Calculated properties

At the r²SCAN level, the recoil ejection of O from the surface of bare tetragonal SrTiO3(001), TiO2-ended (kick along the outward normal to the O atom, which has 2 O-Sr and 2 O-Ti bonds to the surface and is outermost, 1.21 nm² cell at 0 K) (remark: not checked against measurements) shows a frozen-geometry removal energy E_rem of neutral O of 8.81 eV.
According to r²SCAN, grain-boundary diffusion of Re along the Σ11 (113)[11̄0] symmetric tilt boundary of fcc Rh (remark: this method missed its lab check) has an activation energy for migration of the Re–vacancy pair on Rh sites along [11̄0] of 1.32 eV and an activation energy for migration of the Re–vacancy pair on Rh sites along [332̄] of 2.43 eV.
According to harmonic transition-state theory on rev-vdW-DF2, Al(CH₃)₃* dissociation to Al(CH₃)₂* and CH₃* on the Al-terminated Al₃Ta(110) surface at a precoverage of 5.7 I nm⁻² (simulation cell of 1.4 nm² in the surface plane) (remark: this method missed its lab check on clean surfaces' barriers; any barrier to entering the layer is left out; only an estimate, as no saddle converged) has a log10 of the probability of reaction per impinging gas molecule at 300 °C, provided the layer does not block it of -3.7.
At the r2SCAN on r2SCAN+rVV10 geometries level, the reaction Zr-O + NH3 → Zr-NH2 + H-O of one molecule with one Zr-O bond in amorphous ZrSiO4 (mean over 3 typical bonds) (remark: barely checked against measurements; a learned potential made the glass; probably about 0.2 eV too low, to judge by coupled cluster on molecules; the search is unsure in glasses with a metal; at some sites the attacked bond doesn't fully break; at some sites it includes a lasting rearrangement of the glass) shows a transition state energy ETS (referenced to the free gas and pristine glass) of 2.33 eV.
At the r2SCAN+rVV10 level, a single Ag adatom on 4H-SiC(0001), with one H on each top Si atom shows a minimum adatom–H distance at the TS of the lowest-barrier hop of 2.15 Å, a perpendicular height at the transition state for the most favourable hop, referenced to the clean surface's highest atom of 1.54 Å, a q_Bader(TS), lowest-barrier hop of 0.00 e and a size of the adatom's Hirshfeld spin moment at the activated state of the easiest hop of 0.77 μB.
At the r²SCAN level, diffusion of Mg along the Σ9 (221)[11̄0] symmetric tilt grain boundary of fcc Al (remark: this method missed its lab check) shows an activation energy for migration of the Mg–vacancy pair on Al sites along [114̄] of 0.96 eV, a Mg interstitial/interstitialcy migration energy, [11̄0] direction of 0.55 eV and a Mg interstitial/interstitialcy migration energy, [114̄] direction of 0.87 eV.
According to optB88-vdW//rev-vdW-DF2, CH₃OH* → CH₃O* + H* on Ru(0001) precovered with 1.3 cod nm⁻² (1.59 nm² cell, cod: 1,5-cyclooctadiene) (remark: not checked against measurements) has a surface reaction energy ΔE, each adsorbate in its own cell of -0.67 eV.
At the r2SCAN+rVV10 level, the band of the bend of CH bonded to two C (mixed with the skeletal bend at C bonded to two C and Si; the 8th highest in wavenumber of 9 such; one mode per cell) at the reacting site after the step N-H* + SiPh(OMe)3 → N-SiPh(OMe)2* + MeOH on β-Si₃N₄(0001) with 6.0 NH₂/nm² and 6.0 NH/nm² (lateral cell size 1.5 nm²) (remark: such values missed their lab check in r2SCAN+rVV10; the product may have lower forms) shows an ω_harm of 753 cm^-1.
At the HISS + transition-state theory with a kT/h prefactor level, trivalent Si center back-bonded to two Si atoms and one O atom near the Si(001)/HfO₂ interface (0.6 Å into the Si from interface 2, the lower (001) face of Si against HfO2, total charge 0, reaction: Si-H → bare Si + H on a nearby anion) (remark: one path at one site in one model; the same calculation in HSE06 missed its lab check) shows a log10 kf (kf in s⁻¹, ZPE-corrected) at 125 °C of -8.5 and a log10 kf (kf in s⁻¹, ZPE-corrected) at 400 °C of 0.5.
At the r2SCAN on HSE06 geometries level, Y on Ge's site next to interstitial H in alpha-quartz GeO2 (space group P3121) (charge +1, spin 1/2, about C1 symmetry) (remark: a lower, rearranged state exists) shows a summed spin population Σρ(Ge) of -0.01 electrons, a summed spin population Σρ(H) of 0.00 electrons, a summed spin population Σρ(O) of 1.01 electrons and a summed spin population Σρ(Y) of 0.00 electrons.
At the r2SCAN+rVV10 level, a surface F atom (bonded to Hf, and to Al of the adsorbate; 0.1 Å above the adsorbate-free surface's top heavy atom) beside intact adsorbed AlMe3 on monoclinic HfO₂ (1̄11) surface after fluorination (18.3 × 10¹⁴ F atoms/cm²) (at a coverage of 0.76/nm²) (remark: the surface is metastable, as it has a lower form; partly dissociated, with a bond stretched by over 18%; at best metastable, as a reacted form is lower; a bond of the surface opens) shows a F-Hf bond distance of 2.08 Å and a d(F–Al_ads) of 1.82 Å.
According to HSE, Cr on Ga's site in zinc-blende GaAs (space group F-43m) (in its lowest form at each charge) has a hydrostatic strain-induced shift in formation energy for charge state q = 0 at ΔV/V = -1.5% of 8 meV, a hydrostatic strain-induced shift in formation energy for charge state q = 0 at ΔV/V = +1.5% of -9 meV, a formation energy shift for q = 0 under -2% in-plane biaxial strain on (001), energetically preferred orientation of -113 meV, a formation energy shift for q = 0 under +2% in-plane biaxial strain on (001), energetically preferred orientation of -90 meV, a change in defect formation energy at -1% strain under uniaxial stress along [110] for charge state 0, most favorable orientation of -17 meV and a change in defect formation energy at +1% strain under uniaxial stress along [110] for charge state 0, most favorable orientation of -55 meV.
According to transition-state theory with Eckart tunneling on ωB97M-V//ωB97X-D3(BJ), RhH(PF₃)₃ + NH₃ → RhH₂(NH₂)(PF₃)₃ (gas phase, oxidative addition) (remark: this method missed its lab check on rates; in ωB97M-V at 300 °C it's limited by the product's own Gibbs energy, so only an upper bound; a species has a lower, rearranged form; needs a change of spin, so may be far slower; may be far slower at low pressure; a path in another spin may be far faster; a species is a high-lying triplet, not what would really form) has a log10 of the HPL rate coefficient (cm³ molecule⁻¹ s⁻¹) on the singlet PES at 100 °C of -48.2, a log10 of the HPL rate coefficient (cm³ molecule⁻¹ s⁻¹) on the singlet PES at 200 °C of -40.4, a log10 of the HPL rate coefficient (cm³ molecule⁻¹ s⁻¹) on the singlet PES at 300 °C of -35.2 and a log10 of the HPL rate coefficient (cm³ molecule⁻¹ s⁻¹) on the singlet PES at 400 °C of -31.5.
At the r²SCAN level, Ge_i near the HfO₂/SiO₂/Si₀.₇₅Ge₀.₂₅(001) interface (Si₀.₇₅Ge₀.₂₅ strained to Si) (0.9 Å into the Si0.75Ge0.25 from interface 4, the lower (001) face of Si0.75Ge0.25 against SiO2, bonded to 3 O at charge +2, bonded to 2 Si at charge -1) (remark: one site in one model; one charge is only metastable; the same calculation in HSE06 missed its lab check) shows an energy of the +1/0 transition level relative to the valence-band edge of Si₀.₇₅Ge₀.₂₅ of -0.78 eV and an energy of the 0/-1 transition level relative to the valence-band edge of Si₀.₇₅Ge₀.₂₅ of 1.35 eV.
At the LAK on r2SCAN geometries level, an O atom (bonded to 1 In and 3 Zn; to 1 In and 2 Zn without the defect; 3.20 Å from the defect) at an O vacancy holding one H (charge -1; as H on metal; the missing O was bonded to 2 In and 2 Zn; nearest metals Zn at 1.7 Å, In at 2.2 Å, Zn at 2.3 Å, In at 2.6 Å and Zn at 3.7 Å) in amorphous In-Ga-Zn oxide (In:Ga:Zn = 3:1:1) (remark: such values missed their lab check; a learned potential made the glass; it may ionize in a larger cell; metals trap two of the electrons, and in HSE06 such forms are almost never as stable as charge +1) shows a nuclear quadrupole coupling constant C_Q of ¹⁷O of -2.31 MHz.
According to transition-state theory with Eckart tunneling on PW6B95-D3(BJ)//ωB97X-D3(BJ), CuCl + HBr → CuHBrCl (gas phase, oxidative addition) (remark: the same calculation in ωB97M-V missed its lab check on rates; needs a change of spin, so may be far slower; may be far slower at low pressure; a path in another spin may be far faster) has a log10 k_HPL (triplet pathway, T = 100 °C, k in cm³/molecule/s) of -42.0, a log10 k_HPL (triplet pathway, T = 200 °C, k in cm³/molecule/s) of -35.5, a log10 k_HPL (triplet pathway, T = 300 °C, k in cm³/molecule/s) of -31.1 and a log10 k_HPL (triplet pathway, T = 400 °C, k in cm³/molecule/s) of -28.1.
At the HSE06-D3(BJ)//r2SCAN+rVV10 level, the reaction O-WF5* + AlMe3 → O-WMeF4* + AlMe2F (ligand swap with a co-reactant; following O-H* + WF6 → O-WF5* + HF; the grafted W is bonded to one O of the surface) on α-cristobalite SiO₂(101) with 4.9 Q3 silanols (single Si-OH) per nm² (1.63 nm² slab cell) (remark: not checked against measurements; a higher saddle may lie on the way; a lower path may exist) shows an activation energy from the adsorbed state of 0.97 eV, a transition state energy with respect to the isolated reactants of -0.11 eV and a reverse barrier from the adsorbed products of 0.48 eV.
According to HSE06 + transition-state theory with r2SCAN prefactors, a-In-Ga-Zn-O (In:Ga:Zn = 2:1:1) containing an H_i defect (171-atom cell, configuration 3) (remark: a learned potential made the glass; the activation energy is too high, to judge by measurements) has a log₁₀ Dq (cm² s⁻¹), q = +1, at 100 °C of -17.8, a log₁₀ Dq (cm² s⁻¹), q = +1, at 200 °C of -14.1, a log₁₀ Dq (cm² s⁻¹), q = +1, at 300 °C of -11.8 and a log₁₀ Dq (cm² s⁻¹), q = +1, at 400 °C of -10.2.
According to HSE06 on r2SCAN geometries, an O atom (bonded to 1 In, 1 Ga and 1 Zn; 3.73 Å from the defect) at an O vacancy (charge 0; the missing O was bonded to 1 In and 2 Ga; nearest metals Ga at 1.8 Å, In at 1.8 Å, Ga at 2.6 Å, Ga at 3.3 Å and Ga at 3.3 Å) in amorphous indium gallium zinc oxide with an atomic ratio of In:Ga:Zn = 1:4:1 (remark: such values missed their lab check; a learned potential made the glass) has a nuclear quadrupole coupling constant C_Q of ¹⁷O of -4.06 MHz.
According to r2SCAN+rVV10, HCl-treated TiO₂ anatase (001) (bare before treatment, 10.9 HCl/nm² adsorbed) (lateral cell area of 1.28 nm²) (remark: a rebuilt layer, which a real surface needn't reach; the starting surface has a lower form) has a mean Bader charge of added Cl bonded to 1 Ti of -0.56 e and a mean Cl-Ti bond length for added Cl bonded to 1 Ti of 2.300 Å.
According to r²SCAN, a free-standing [101̄0] nanowire (d = 1.49 nm) of hexagonal WC (space group P6̄m2) (84-atom W₄₂C₄₂ repeat unit) (remark: magnetic here, unlike the bulk, perhaps spuriously; functionals differ widely on its moments) has a highest atom-resolved magnetic moment of 0.42 μB, an algebraically smallest magnetic moment on any atom (largest moment defined as positive) of -0.25 μB and a signed sum of atomic magnetic moments in the 84-atom cell of 1.67 μB.
According to r2SCAN+rVV10, a surface Cu atom (bonded to 9 Cu, and to 2 C of the adsorbate; 0.1 Å above the adsorbate-free surface's top heavy atom; one of 2 alike) beside reacted LaCp3 (split into C10H10La (on Cu) and C5H5 (on Cu)) on pristine Cu(111) (at a coverage of 1.14/nm²) (remark: other products may be lower) has a d_min(Cu–Cu) of 2.50 Å, a max. Cu-Cu bond distance of 2.62 Å, a minimum Cu–C bond distance to the adsorbed species of 2.30 Å and a d_max(Cu–C_ads) of 2.38 Å.
According to HSE06 on r2SCAN geometries, an extra Sn atom in amorphous Ta3N5 (Fermi level at mid-gap) (remark: not checked against measurements; a learned potential made the glass) has a most stable charge state of 4 e.
According to HSE06 on r2SCAN geometries, an O atom (bonded to 3 Ga; 2.90 Å from the defect) at an O vacancy (charge 0; the missing O was bonded to 1 In and 2 Ga; nearest metals Ga at 1.8 Å, In at 1.8 Å, Ga at 2.8 Å, Ga at 3.3 Å and Zn at 3.3 Å) in amorphous indium gallium zinc oxide with an atomic ratio of In:Ga:Zn = 1:3:2 (remark: such values missed their lab check; a learned potential made the glass) has a nuclear quadrupole coupling constant C_Q of ¹⁷O of 5.32 MHz.
At the harmonic transition-state theory on r2SCAN+rVV10//rev-vdW-DF2 level, the bond scission of adsorbed SiHC(CH₃)(NCH₃)₂ that gives SiC(CH₃)(NCH₃)₂* and H* on cobalt (0001) (remark: the same calculation in rev-vdW-DF2 missed its lab check on barriers; its magnetic state may differ from rev-vdW-DF2's) shows a lg(k_fwd/s⁻¹) at 200 °C of 12.2, a lg(k_fwd/s⁻¹) at 300 °C of 12.4, a lg(k_fwd/s⁻¹) at 400 °C of 12.5 and a log10(k_rev/s⁻¹) at 300 °C, per site at unit coverages of 4.3.
According to r²SCAN, Cr migration by the vacancy mechanism in Mo2C (space group Pbcn) (on Mo's site, paired with a vacancy of Mo, axes a < c < b) has a Bader charge on Cr in the most stable configuration of 0.93 e, a m_Cr, lowest-energy state of 2.27 μB, a relaxation volume in the lowest-energy state of -6.4 Å^3 and a nearest chromium-carbon separation in the lowest-energy state of 2.03 Å.
According to HSE06 on r2SCAN geometries, an O atom (neighbours Zn at 1.95 Å (which has 4 O), Zn at 1.95 Å (4 O), In at 2.14 Å (6 O), In at 2.29 Å (4 O); 3.68 Å from the defect) at an O vacancy holding one H (charge -1; as H on metal; the missing O was bonded to 2 In and 1 Zn; nearest metals In at 1.5 Å, In at 1.8 Å, Zn at 2.1 Å, Ga at 3.3 Å and Zn at 3.5 Å) in low-density a-InGaZnO₄ model with ρ = 5.24 g·cm⁻³ (remark: such values missed their lab check; a learned potential made the glass; it may ionize in a larger cell; metals trap two of the electrons, and in HSE06 such forms are almost never as stable as charge +1) has a nuclear quadrupole coupling constant C_Q of ¹⁷O of -1.90 MHz and an electric-field-gradient (EFG) asymmetry η of 0.60.
At the HSE06 (partly with r2SCAN force constants) + T-matrix and Boltzmann transport level, the zinc interstitial in wurtzite GaN (neutral defects at 1e20 cm⁻³) (remark: the same calculation in r2SCAN missed its lab check) shows an average phonon-defect scattering rate at 1 THz due to force-constant changes only of 0.073 ns⁻¹, an average phonon-defect scattering rate at 1.5 THz due to force-constant changes only of 0.42 ns⁻¹, an average phonon-defect scattering rate at 2 THz due to force-constant changes only of 1.6 ns⁻¹, an average phonon-defect scattering rate at 3 THz due to force-constant changes only of 19 ns⁻¹, an average phonon-defect scattering rate at 4 THz due to force-constant changes only of 120 ns⁻¹ and an average phonon-defect scattering rate at 6 THz due to force-constant changes only of 110 ns⁻¹.
According to r2SCAN+rVV10, AgLaP₂Se₆ monolayer, CuInP₂S₆ structure type (uniform polarization reversal at fixed lattice, starting with the dipole pointing down, s is the path length over all atoms) (remark: not checked against measurements) has an electrostatic potential discontinuity Δφ(s = 0.25 Å), upper vacuum minus lower of -0.15 V, an electrostatic potential discontinuity Δφ(s = 0.51 Å), upper vacuum minus lower of -0.10 V, an electrostatic potential discontinuity Δφ(s = 0.76 Å), upper vacuum minus lower of -0.06 V, an electrostatic potential discontinuity Δφ(s = 0.99 Å), upper vacuum minus lower of -0.03 V and an electrostatic potential discontinuity Δφ(s = 1.26 Å), upper vacuum minus lower of 0.00 V.
According to r2SCAN+rVV10//rev-vdW-DF2, CHOH(ads) on the mixed Si–Ti termination of C54-TiSi₂(131) (unit cell edges a < b < c) (remark: the same calculation in rev-vdW-DF2 missed its lab check) has a formation energy taking CH₄(g), H₂O(g) and H₂(g) as reference states of 1.04 eV.
At the rev-vdW-DF2 level, atomic F on the Ni/Si-terminated NiSi(010) surface (axes b < a < c, the most weakly bound atom of an adsorbed layer of 10.4 F atoms/nm² (6 per cell), with the others left on the surface, most stable site) (remark: metastable, as a structure with a displaced host atom lies lower) shows a frozen-host frequency of the lowest-lying of the three vibrational modes of the fluorine atom of 207 cm^-1, a wavenumber ν̃ of the second highest of three localised fluorine vibrations in a static lattice of 215 cm^-1 and a largest of the three fluorine vibration frequencies in the rigid-lattice approximation of 587 cm^-1.
According to LDA on r2SCAN+rVV10 geometries, a shorted capacitor of wurtzite Zn0.67Mg0.33O (0001) between Al-ended IrAl(001) electrodes (8 cation planes thick, ordered alloy with zigzag chains of the rarer cation, CsCl-type IrAl strained to fit the film, single domain) (remark: the same calculation in r2SCAN+rVV10 missed its lab check; the electrode is strained by up to 6.2%; an interface reacted; a band edge is near the Fermi level in r2SCAN+rVV10, so carriers may spill into the film; includes any change in the interface's bonding) has a change in electron barrier height on polarisation reversal (pointing away from the electrode minus towards it) of -0.58 eV.